{"compound": "trigonal ordered CrSe1.5S0.5", "space_group": "P3m1", "system": "evaluated at temperature T = 600 K", "method": "r2SCAN+rVV10", "median group velocity v_g of the heat carriers in the most thermally resistive direction [km s⁻¹]": 1.5, "median τ_ph (heat carriers, lowest-κ direction) [ps]": 37}
{"compound": "trigonal HfTi2S6", "space_group": "P-31m", "system": "evaluated at temperature T = 300 K", "method": "r2SCAN+rVV10", "median group velocity v_g of the heat carriers in the most thermally resistive direction [km s⁻¹]": 2.0, "median τ_ph (heat carriers, lowest-κ direction) [ps]": 110}
{"compound": "LuBi2O4I", "space_group": "P4/mmm", "system": "at 300 K", "method": "r2SCAN meta-GGA", "median group velocity v_g of the heat carriers in the most thermally resistive direction [km s⁻¹]": 1.6, "median τ_ph (heat carriers, lowest-κ direction) [ps]": 40}
{"compound": "monoclinic Cr(SO4)F", "space_group": "C2/c", "system": "evaluated at temperature T = 300 K", "method": "r2SCAN+U", "κ-weighted median phonon group velocity for transport along the most conductive direction [km s⁻¹]": 3.3, "median relaxation time τ of the heat carriers in the direction of maximum thermal conductivity [ps]": 7.9}
{"compound": "alpha-Ga4GeO8", "system": "evaluated at temperature T = 300 K", "method": "r2SCAN meta-GGA", "median group velocity v_g of the heat carriers in the most thermally resistive direction [km s⁻¹]": 2.7, "median τ_ph (heat carriers, lowest-κ direction) [ps]": 19}
{"compound": "trigonal Nb3SBr7", "space_group": "P3m1", "system": "evaluated at temperature T = 300 K", "method": "r2SCAN+rVV10", "κ-weighted median phonon group velocity for transport along the most conductive direction [km s⁻¹]": 1.9, "median relaxation time τ of the heat carriers in the direction of maximum thermal conductivity [ps]": 19}
{"compound": "monoclinic BaMn(AsO4)2", "space_group": "C2/m", "system": "evaluated at temperature T = 300 K", "method": "r2SCAN+U", "κ-weighted median phonon group velocity for transport along the most conductive direction [km s⁻¹]": 2.3, "median relaxation time τ of the heat carriers in the direction of maximum thermal conductivity [ps]": 1.1}
{"compound": "orthorhombic CsHoZnSe3", "space_group": "Cmcm", "system": "evaluated at temperature T = 600 K", "method": "r2SCAN+rVV10", "median group velocity v_g of the heat carriers in the most thermally resistive direction [km s⁻¹]": 1.1, "median τ_ph (heat carriers, lowest-κ direction) [ps]": 7.7}